In8O8Te3S (space group P4/mmm, tetragonal) by MACE-MPA-0 (machine-learned potential) → average volume per atom 17.4 A^3/atom